First-principles data

MACE-MPA-0 (machine-learned potential) predicts that a free-standing 2D crystal of Bi2GeSb2Se8Sn has an energy of mixing from SnGeBi4Se8 and SnGeSb4Se8 as such sheets of 0.191 meV/atom.